optB88-vdW//rev-vdW-DF2 run on N₂O* dissociation to NO* + N* on Cl/Mo(110) with 8.9 Cl atoms/nm², 1.12 nm² surface supercell (remark: the same calculation in rev-vdW-DF2 missed its lab check on clean surfaces' barriers; the layer rearranges into a higher form than its reference, and a lower one may exist; the clean surface's value is doubtful) finished: ΔETS relative to the clean surface (gas-phase reference for both) = 1.86 eV
optB88-vdW//rev-vdW-DF2 run on CH₃OH* → CH₂OH* + H* on Ru(0001) precovered with 2.0 CH₂CHCHCH₂/nm², 1.02 nm² surface supercell (remark: the same calculation in rev-vdW-DF2 missed its lab check on clean surfaces' barriers; it binds differently on the clean surface) finished: ΔETS relative to the clean surface (gas-phase reference for both) = 0.16 eV
rev-vdW-DF2 run on the reaction NH3* → NH2* + H* on Ir(211) precovered with 1.6 (Cp) per nm², 1.82 nm² cell (remark: this method missed its lab check on clean surfaces' barriers; the clean surface's cell may differ in width) finished: ΔETS relative to the clean surface (gas-phase reference for both) = 0.34 eV
rev-vdW-DF2 run on the reaction HCOOH* → CHOH* + O* on Rh(211) precovered with 1.7 acac per nm², 1.78 nm² cell, acac: acetylacetonate (remark: this method missed its lab check on clean surfaces' barriers; the clean surface's cell may differ in width) finished: ΔETS relative to the clean surface (gas-phase reference for both) = 0.09 eV